Computed values

diamond (111) with mixed Cl/F/H termination (1/3 ML each) under +2% strain was studied in PBEsol, where its grafting energy equals 0.819 eV per site.
the Si(111) surface with 2/3 ML of H and 1/3 ML of I at a strain of −1.75% was studied in PBEsol, where its grafting energy equals -0.270 eV per site.